{"compound": "monoclinic Rb2AgBiF6", "space_group": "No. 14", "method": "HSE", "calculated bandgap [eV]": 4.42}
{"compound": "Hf3TiV8", "space_group": "Cm", "method": "r²SCAN", "density of states at the Fermi energy including spin-orbit interaction [per eV per atom]": 1.45, "cohesive energy with SOC [eV/atom]": 4.93}
{"compound": "Sm3Ti3O8Se2", "space_group": "P21/m", "method": "r2SCAN+U", "number of 5d electrons per samarium atom in filled states": 1.3, "mean energy of the filled samarium 5d states measured from the valence band edge [eV]": -4.01, "number of 3d electrons per titanium atom in filled states": 2.0, "mean energy of the filled titanium 3d states measured from the valence band edge [eV]": -4.90, "number of 2p electrons per oxygen atom in filled states": 4.9, "mean energy of the filled oxygen 2p states measured from the valence band edge [eV]": -4.72}
{"compound": "orthorhombic La3IrSb", "space_group": "No. 62", "method": "r2SCAN+rVV10", "total spin magnetic moment with spin-orbit coupling [μB per formula unit]": 0.41}
{"compound": "triclinic RbAg2VCl8", "space_group": "No. 2", "method": "r2SCAN+rVV10", "number of 3p electrons per chlorine atom in filled states": 5.4, "mean energy of the filled chlorine 3p states measured from the valence band edge [eV]": -2.70}
{"compound": "Sr2Au4In2Ga", "space_group": "I4/mmm", "method": "r²SCAN", "Sr 4d partial density of states at the Fermi level per eV per Sr atom": 0.37, "Au 5d partial density of states at the Fermi level per eV per Au atom": 0.056, "In 5s partial density of states at the Fermi level per eV per In atom": 0.074, "In 5p partial density of states at the Fermi level per eV per In atom": 0.48, "Ga 4s partial density of states at the Fermi level per eV per Ga atom": 0.062, "Ga 4p partial density of states at the Fermi level per eV per Ga atom": 0.29}
{"compound": "orthorhombic AgMnSnSe4", "space_group": "No. 74", "method": "r²SCAN", "mean Bader atomic volume of silver [Å^3]": 23.5, "mean Bader atomic volume of manganese [Å^3]": 11.7, "mean Bader atomic volume of tin [Å^3]": 17.5, "mean Bader atomic volume of selenium [Å^3]": 29.4}
{"compound": "orthorhombic La5Ag2Ga2", "space_group": "No. 64", "method": "r²SCAN", "La 5d partial density of states at the Fermi level per eV per La atom": 1.43, "La 4f partial density of states at the Fermi level per eV per La atom": 0.12, "Ag 4d partial density of states at the Fermi level per eV per Ag atom": 0.070, "Ga 4s partial density of states at the Fermi level per eV per Ga atom": 0.032, "Ga 4p partial density of states at the Fermi level per eV per Ga atom": 0.60}
{"compound": "triclinic Al17O21N3", "space_group": "No. 1", "method": "r²SCAN", "stiffness matrix element C11 [GPa]": 451, "stiffness matrix element C12 [GPa]": 164, "stiffness matrix element C13 [GPa]": 69.4, "stiffness matrix element C22 [GPa]": 337, "stiffness matrix element C23 [GPa]": 170, "stiffness matrix element C33 [GPa]": 411}
{"compound": "Pb2CoPoO6", "space_group": "P-1", "method": "r2SCAN+U", "distance to the convex hull [meV atom⁻¹]": 141, "mass density [g cm⁻³]": 9.45, "formation energy per atom including spin-orbit coupling [eV/atom]": -0.966}
{"compound": "trigonal Eu2H3Cl", "space_group": "No. 164", "method": "r²SCAN", "Eu magnetic moment [Bohr magnetons]": 6.64}
{"compound": "orthorhombic Rb2Co2RhS4", "space_group": "No. 69", "method": "r²SCAN", "E_form [eV/atom]": -0.83}